{"formula": "SrMg2Pd3", "sg": "P6/mmm", "xc": "DFT-r2SCAN", "magnitude of the Mg quadrupole coupling constant [MHz]": 9.89, "highest-frequency Mg NQR line [MHz]": 2.97, "electric field gradient Vzz at Pd [×10²¹ V/m²]": -10.1, "quadrupole asymmetry parameter for palladium": 0.88, "magnitude of the Pd quadrupole coupling constant [MHz]": 161, "highest-frequency Pd NQR line [MHz]": 43.3}
{"formula": "NpAsS", "sg": "P2_1/m", "xc": "DFT-r2SCAN", "magnitude of the S quadrupole coupling constant [MHz]": 2.94, "highest-frequency S NQR line [MHz]": 1.47}
{"formula": "BaMn2TiSi2O10", "sg": "P2_1/m", "xc": "r2SCAN+U", "magnitude of the Ti quadrupole coupling constant [MHz]": 27.0, "highest-frequency Ti NQR line [MHz]": 5.76, "electric field gradient Vzz at Si [×10²¹ V/m²]": 1.99, "quadrupole asymmetry parameter for silicon": 0.70}
{"formula": "Ca2LaSbO6", "sg": "Pc", "xc": "DFT-r2SCAN", "magnitude of the Sb quadrupole coupling constant [MHz]": 31.9, "highest-frequency Sb NQR line [MHz]": 8.97}
{"formula": "Ba2NiPtN", "sg": "P4/mmm", "xc": "DFT-r2SCAN", "magnitude of the Ni quadrupole coupling constant [MHz]": 12.2, "highest-frequency Ni NQR line [MHz]": 6.11, "electric field gradient Vzz at N [×10²¹ V/m²]": -2.38, "quadrupole asymmetry parameter for nitrogen": 0.00, "magnitude of the N quadrupole coupling constant [MHz]": 1.18, "highest-frequency N NQR line [MHz]": 0.884}
{"formula": "RuPd2Al3", "sg": "P4/mmm", "xc": "DFT-r2SCAN", "magnitude of the Pd quadrupole coupling constant [MHz]": 48.7, "highest-frequency Pd NQR line [MHz]": 14.6}
{"formula": "C10H10Cl2CoN2O2", "sg": "C2/c", "xc": "r2SCAN+rVV10", "magnitude of the Co quadrupole coupling constant [MHz]": 15.4, "highest-frequency Co NQR line [MHz]": 3.20, "electric field gradient Vzz at O [×10²¹ V/m²]": 12.0, "quadrupole asymmetry parameter for oxygen": 0.83, "magnitude of the O quadrupole coupling constant [MHz]": 7.45, "highest-frequency O NQR line [MHz]": 2.03}
{"formula": "BaCuIn2Sn", "sg": "I4mm", "xc": "DFT-r2SCAN", "magnitude of the Cu quadrupole coupling constant [MHz]": 5.76, "highest-frequency Cu NQR line [MHz]": 2.88, "electric field gradient Vzz at In [×10²¹ V/m²]": 9.52, "quadrupole asymmetry parameter for indium": 0.49, "magnitude of the In quadrupole coupling constant [MHz]": 178, "highest-frequency In NQR line [MHz]": 29.1}
{"formula": "NbRu2Cu", "sg": "P4/mmm", "xc": "DFT-r2SCAN", "magnitude of the Ru quadrupole coupling constant [MHz]": 52.5, "highest-frequency Ru NQR line [MHz]": 14.2, "electric field gradient Vzz at Cu [×10²¹ V/m²]": -1.08, "quadrupole asymmetry parameter for copper": 0.00, "magnitude of the Cu quadrupole coupling constant [MHz]": 5.75, "highest-frequency Cu NQR line [MHz]": 2.87}
{"formula": "SrMgPtAg", "sg": "R3m", "xc": "DFT-r2SCAN", "magnitude of the Mg quadrupole coupling constant [MHz]": 12.9, "highest-frequency Mg NQR line [MHz]": 3.86, "electric field gradient Vzz at Ag [×10²¹ V/m²]": 8.25, "quadrupole asymmetry parameter for silver": 0.00}
{"formula": "RbMgAuS2", "sg": "Cmme", "xc": "r2SCAN+rVV10", "magnitude of the Mg quadrupole coupling constant [MHz]": 7.18, "highest-frequency Mg NQR line [MHz]": 2.15, "electric field gradient Vzz at S [×10²¹ V/m²]": 8.53, "quadrupole asymmetry parameter for sulfur": 0.18, "magnitude of the S quadrupole coupling constant [MHz]": 14.3, "highest-frequency S NQR line [MHz]": 7.20}
{"formula": "TaCuAu4", "sg": "P4/mmm", "xc": "DFT-r2SCAN", "magnitude of the Cu quadrupole coupling constant [MHz]": 4.33, "highest-frequency Cu NQR line [MHz]": 2.17}